Simulation summary

* Pt₃Al (P6̄m2): PBEsol ρab (phonon-limited, 300 K) 4.811 μΩ-cm, ρph(300 K) along c 11.56 μΩ-cm, electron-phonon coupling constant λ 0.218, 300 K electron mean free path 15.34 nm
* Hf₂AlC (R3̄m): r²SCAN ρab (phonon-limited, 300 K) 12.78 μΩ-cm, ρph(300 K) along c 59.29 μΩ-cm, electron-phonon coupling constant λ 0.283, 300 K electron mean free path 11.25 nm